Computed values

crystal	symmetry	method	smallest first-neighbour distance of vanadium [angstrom]	d_max from V to its first coordination shell [angstrom]
VMoSi3Ge	Cm	r²SCAN	2.571	2.663